r2SCAN gives NaPdAu3C6N6 (space group P312) (remark: doubtful: the average over energy may be far from the value at the Fermi level itself, and can even change the other way) a N(E) within ~0.4 eV of E_F of 0.328 states/eV per atom.
PBEsol predicts that Ni2In (space group Pnma) (+0.5% uniaxial strain along [001]) has a N(E) within ~0.4 eV of E_F of 0.773 states/eV per atom, an E(ε) − E(0) of 0.164 meV/atom and an axial stress under uniaxial loading (tensile positive) of 0.777 GPa.
r2SCAN gives Hf3NbAl12 (space group Im-3m) a N(E) within ~0.4 eV of E_F of 0.470 states/eV per atom.
PBEsol predicts that Cu3GeS4 (space group Pmn2_1) has a N(E) within ~0.4 eV of E_F of 0.486 states/eV per atom.
LDA predicts that VSn2 (space group Fddd) has a N(E) within ~0.4 eV of E_F of 0.713 states/eV per atom.
revTPSS gives Sn3MoSe2Te6 (space group P3m1) a N(E) within ~0.4 eV of E_F of 0.516 states/eV per atom.
LDA+U predicts that HfTaO4 (space group P-42_1m) has a N(E) within ~0.4 eV of E_F of 0.493 states/eV per atom.
r2SCAN predicts that Sr2Pb2SiGe (space group Imma) has a N(E) within ~0.4 eV of E_F of 0.589 states/eV per atom.